DFT results

We ran GW (G₀W₀@PBE) on fluorite-type Cl2Sr (Fm-3m, No. 225) and found that its calculated direct band gap is 8.104 eV. Experiment gives it a band gap of 7.5 eV.